* MnCo4 (I4/mmm, No. 139): r²SCAN energy of formation -0.09 eV per atom
* BaSbAs (Pm, No. 6): r2SCAN+rVV10 energy of formation -0.91 eV per atom
* Li4NiPdCu2H12 (R-3m, No. 166): r²SCAN energy of formation -0.20 eV per atom
* MgTaVCoIr2Sb3 (Pna21): r²SCAN energy of formation -0.15 eV per atom